[r²SCAN] amorphous InGaZnO₄, O atom (bonded to 2 In and 1 Ga; 3.38 Å from the defect) at an O vacancy holding one H (charge -1; as H on metal; the missing O was bonded to 1 In, 1 Ga and 1 Zn; nearest metals In at 1.6 Å, Ga at 1.7 Å, Zn at 2.5 Å, Zn at 2.7 Å and Ga at 3.7 Å) (remark: such values missed their lab check; a learned potential made the glass; metals trap two of the electrons, and in HSE06 such forms are almost never as stable as charge +1): oxygen-17 quadrupolar coupling C_Q = 5.67 MHz, EFG asymmetry parameter η = 0.65
[HSE06+rVV10 on r2SCAN+rVV10 geometries] one Mn atom on free-standing monolayer GaS with one S vacancy in the upper face, where it lands from above, in a periodic sheet of 63 atoms: HOMO level, with the atom-side vacuum level as zero = -5.63 eV, LUMO energy relative to the vacuum level on the atom's side = -3.66 eV
[r²SCAN] Sr-substituted polar orthorhombic Hf₀.₂₅Zr₀.₇₅O₂ with Sr on 3.12% of cation sites and 1.56% of the O sites vacant to compensate it, fully relaxed Zr₂₄Hf₇SrO₆₃ supercell, one special quasi-random structure (remark: not checked against measurements): calculated bandgap energy (counting any defect levels) = 4.0 eV
[HSE] nitrided SiO₂ on the (112̄0) face of 4H-SiC, C atom (bonded to 3 Si at 1.85 to 1.86 Å; 0.0 Å from the defect's centre; 0.8 Å into the 4H-SiC from the interface) at a C dangling bond (backed by three Si) (charge 0; spin moment 1 μB; 0.8 Å into the 4H-SiC from the interface) in a stack (remark: one small model of the interface): ground-state intrinsic atomic orbital (IAO) charge on the carbon atom = -0.86 e
[RPBE//rev-vdW-DF2] MoCp adsorbed on Si-terminated hexagonal MoSi2(10-11) (remark: the same calculation in rev-vdW-DF2 missed its lab check): formation energy E_f with respect to solid molybdenum and gaseous CH₄ and H₂ = 5.43 eV
[rev-vdW-DF2] a-Si₃N₄ surface (4.3 NH₂ nm⁻², 4.3 NH nm⁻²), band of the Si-N stretch of NH2 bonded to Si (mixed with the motion of the slab's own bonds; wag of NH2 bonded to Si; 6 modes per cell), computational cell 1.2 nm² in area (remark: such values missed their lab check in r2SCAN+rVV10; one small patch, and a learned potential made the glass): ω_harm (intensity-weighted mean) = 782 cm-1
[r2SCAN with semicore states] amorphous In₂O₃, O atom (bonded to 3 In at 2.02 to 2.22 Å), melt-quench model no. 1, without defects (remark: such values missed their lab check; a learned potential made the glass; the sign means little, as η is near 1): oxygen-17 quadrupolar coupling C_Q = -4.66 MHz
[optB88-vdW//rev-vdW-DF2] the reaction cyclo[CH(SiCl3)CHCHCHCH]* → (Cp)* + SiCl3* on Si-terminated TiSi(210) (axes b < c < a) (remark: not checked against measurements): energy change of the surface reaction, each species adsorbed on its own = -1.73 eV
[PBE0-D3(BJ)/SMD//B3LYP-D4] the aqueous oxidation of the Si-H bond of SiH2(SiH3)-H (a cluster model of silicon) by peracetic acid, 3 further explicit waters, etchant at 1 mol/L, multistep oxidation (remark: this method missed its lab check; the change with temperature is unreliable): log10 of the reaction rate per bond in 1/s from the Eyring equation at 80 °C with 1 M etchant = -7.1
[r2SCAN+rVV10] otherwise bare Y₂O₃(111) slab in the bixbyite structure carrying 9.3 adsorbed HCl per nm², removal of one surface atom as YCl3(g), periodic surface cell, 1.94 nm² in area (remark: not checked against measurements; a rebuilt layer, which a real surface needn't reach; an upper bound): lowest-energy removal cost among the sites examined, any ligands taken off the surface = 2.78 eV
[r2SCAN+rVV10] Pmn21-HfO₂ (polar orthorhombic) as a freestanding (101) slab 8 cation layers thick, indexed to lattice parameters 3.4, 5.1 and 3.8 Å, clean slab, sides designated by its bulk-truncated polarization (remark: this method missed its lab check; the film left that phase as it relaxed, and what it became depends on the search): relaxation of the metal-layer spacing d_7,8 compared with the bulk crystal (first layer on the positive side of the polarization) = 0.0 %
[r²SCAN] TiC (Fm3̄m, #225), Ni interstitial migration: QTAIM (Bader) net atomic charge of Ni at the saddle point = -0.01 e, μ(Ni) at the transition state = 0.0 Bohr magnetons, V_rel (saddle point) = 17.1 Å3, minimum Ni-C distance at the transition state = 1.78 Å, minimum Ni-Ti distance at the transition state = 1.99 Å
[RPBE//r2SCAN+rVV10] Ru(0001), with a quarter layer of O in hcp hollows (2×2), etch step *Ru + *OH + HBr(g) → *Ru-Br + H2O(g) (HBr turning OH into H2O; once the site has reacted with 1 HBr), periodic surface cell, 1.01 nm² in area (remark: not checked against measurements; the reference surface relaxed to a lower form): adsorption energy E_ads prior to reaction, with negative values for exothermic adsorption = 0.40 eV, ΔE_rxn (separated reactants → separated products, most favourable site found) = -1.48 eV, ΔE from separated reactants to adsorbed products, prior to desorption = -0.92 eV
[HSE06 on r2SCAN geometries] amorphous phase of In-Ga-Zn-O with 3:1:1 cation stoichiometry, In atom (bonded to 5 O; 2.63 Å from the defect) at interstitial H (charge +1; as a hydroxyl; nearest metals Ga at 2.6 Å, In at 2.6 Å, In at 2.6 Å, In at 3.0 Å and Zn at 3.2 Å) (remark: such values missed their lab check, which had only other elements; a learned potential made the glass): quadrupole coupling constant C_Q of ¹¹⁵In = 255 MHz
[BEEF-vdW on rev-vdW-DF2 geometries] clean anatase TiO₂(101) surface, ordered monolayer of the phosphonic acid C12H11O3P (R-PO(OH)2 → RPO3H* + H*, R = biphenyl-4-yl, H* on a surface anion), surface density 2.58 molecules per nm², 1 in each cell (remark: not checked against measurements): energy of reaction per attached molecule starting from the unfunctionalised substrate and the gas (negative if downhill) = -2.08 eV
[r2SCAN on r2SCAN+rVV10 geometries] adsorbate-free cubic-phase TaN(100) with structural distortion, C atom (bonded to O and 2 C) of intact adsorbed acetylacetone (enol), adsorbate coverage of 0.65 per nm² (remark: the thin slab distorts; the surface is metastable, as it has a lower form; at best metastable, as a reacted form is lower): ground-state q_Bader(C) = 0.61 e, C Bader charge (core-hole state, incl. hole charge) = -0.61 e, adsorbate's uptake of Bader electrons in response to core ionisation (overstates the charge transfer) = 0.76
[HSE06 on r2SCAN+rVV10 geometries] wurtzite AlN co-doped with Zn (8.33% of cation sites) and Si (8.33% of cation sites), Al₄₀Zn₄Si₄N₄₈ SQS (one configuration), (0001) film strained biaxially by -1%, homogeneous +P to -P or reverse switching through the layered hexagonal structure: calculated bandgap energy (at the transition state) = 4.5 eV
[DD-RSH-CAM] cubic perovskite SrTiO₃, Ni replacing Sr (remark: a charge may not be stable; this method missed its lab check): lowest value of q among the stable charge states = -2 e
[ωB97M-V/SMD//B3LYP-D4] the second transition state in the aqueous cleavage of the Ge-F bond of Ge(OH)3-F by OH⁻, 3 further explicit waters, etchant at 1 mol/L, associative path; at this point: Ge-F breaks: Ge-F WBO (bond to leaving group) = 0.17, q_IAO(central Ge) = 1.74 e, IAO-derived partial atomic charge on the F being displaced = -0.68 e
[r2SCAN + T-matrix and Boltzmann transport] zinc-blende GaSb, C replacing Ga, BTE-RTA, T = 300 K, q = +1, n_def = 1e20 cm⁻³, carrier-phonon scattering not included (remark: this method missed its lab check on dopants that give free carriers; the defect's scattering is probably a little low): cut-off frequency below which phonon modes account for 50% of the lattice heat conduction = 1.1 THz, phonon MFP Λ at κ_cum/κ_L = 50% = 630 nm
[scalar-relativistic r2SCAN] neutral Si atom interacting with a neutral Ni atom in vacuum, lowest-lying electronic state obtained: HOMO energy at 1.8 Å = -4.80 eV
[ωB97M-V without VV10//ωB97X-D3(BJ)] gaseous InBr3(thf), name: tribromo(tetrahydrofuran)indium (remark: not checked against measurements): isotropic static electronic polarizability = 22.4 Å3
[rev-vdW-DF2] reaction HCl* → Cl* + H* on Si-terminated CoSi2(111) precovered with 2.0 Co(Cp) per nm², slab area 1.49 × 10⁻¹⁴ cm² per cell (remark: not checked against measurements): energy change of the surface reaction, each species adsorbed on its own = -1.02 eV
[transition-state theory on rev-vdW-DF2//r2SCAN+rVV10] Cu (111), bare, reaction Ru(tmm)(CO)3 → Ru(tmm)(CO)2* + CO* (Ru(tmm)(CO)3 = tricarbonyl(trimethylenemethane)ruthenium) at a full inhibitor layer of hexafluoroacetylacetone (enol) (bound by Hhfac → C5HO2F6* + ½ H2; 2.7 per nm²), 1.48 nm² supercell, gas pressure 10 Pa (remark: not checked against measurements; a higher saddle may lie on the way; a product has no bond to the surface, and might desorb; from a constrained structure, not a true saddle; the inhibitors move aside, over an unknown barrier; with estimated vibrations): log10(k_rev/s⁻¹) at 250 °C = 2.5
[optB88-vdW//r2SCAN+rVV10] a-Al₂O₃ slab with 7.2 surface OH per nm², reaction O-H* + BuCHCH2 → O-(BuCHCH2·H)* (BuCHCH2 = 1-hexene), 1.11 nm² of surface per supercell (remark: not checked against measurements; one patch of a glass that a learned potential made; the slab has a lower form): ΔE, separated reactants → adsorbed products = -1.08 eV
[RPBE] Ni₂Si (Pnma, #62), P replacing Si (remark: not checked against measurements): relative formation energy of P (most stable site = 0) under extreme Ni-rich conditions, at which a native defect forms at no energy cost = 0.00 eV, relative formation energy of P (most stable site = 0) under extreme Si-rich conditions, at which a native defect forms at no energy cost = 0.00 eV, formation energy relative to the most stable P site, at the midpoint of the chemical potential range = 0.00 eV
[PBEsol on r2SCAN+rVV10 geometries] TiO₂ (anatase, 12 f.u.) with 2 of the Ti sites occupied by Gd and 1 of the O sites vacant, lowest-energy configuration found, zero stress, space group P1, axes of the ideal anatase cell with a ≤ b (remark: not checked against measurements; the anatase cell is partly reconstructed): ⟨Z*_aa⟩ of Ti = 5.59 e, average Z*_bb(Ti) = 5.23 e, Born effective charge along c averaged over all Ti ions = 5.59 e, ⟨Z*_aa⟩ of Gd = 4.15 e, average Z*_bb(Gd) = 3.98 e, Born effective charge along c averaged over all Gd ions = 4.22 e
[ωB97M-V//ωB97X-D3(BJ)] gaseous GaCl(OCH2CF3), name: chloro(2,2,2-trifluoroethoxo)gallium (remark: not checked against measurements): AIE (cation rearranges) = 7.56 eV
[detailed balance with unit sticking on rev-vdW-DF2] H₂O on Rh(211) (remark: this method missed its lab check on binding energies): common logarithm of the desorption rate coefficient k_des in s⁻¹ at 200 °C = 8.3, common logarithm of the desorption rate coefficient k_des in s⁻¹ at 300 °C = 9.3, common logarithm of the desorption rate coefficient k_des in s⁻¹ at 400 °C = 10.0
[r2SCAN+rVV10//rev-vdW-DF2] reaction CCCC* → 2 C2* on Si-terminated MnP-type RhSi(011) (axes b < a < c) (remark: the same calculation in rev-vdW-DF2 missed its lab check): activation energy from the adsorbed reactant = 2.24 eV
[r2SCAN with a full core hole] amorphous phase of In-Ga-Zn-O with 5:1:6 cation stoichiometry, O atom (neighbours Ga at 1.88 Å (which has 4 O), Zn at 2.02 Å (4 O), In at 2.15 Å (6 O), Zn at 2.19 Å (5 O)), melt-quench model no. 2, without defects, 1 eV smearing, energy calibration from the experimental ZnO peak position (remark: such values missed their lab check; a learned potential made the glass): photon energy at which the O K-edge absorption cross section first reaches 0.25 Mb = 532.32 eV, intensity-weighted mean energy of the O K-edge absorption (528–548 eV) = 538.36 eV, X-ray absorption peak energy E_p (O K edge, 1st of 2 peaks) = 535.0 eV, O K-edge NEXAFS peak energy (2nd peak out of 2) = 538.7 eV
[LDA] gadolinium-doped tetragonal ZrO₂ (space group P42/nmc) with Gd on 6.25% of its cation sites and compensating vacancies on 1.56% of its O sites, in-plane cell vectors of the polar phase's (111) plane scaled by +3% biaxial strain, own orientation of lowest energy, one special quasi-random Zr₃₀Gd₂O₆₃ cell (remark: not checked against measurements; the tetragonal cell is distorted, and is tetragonal only on average): mean high-frequency relative permittivity = 5.39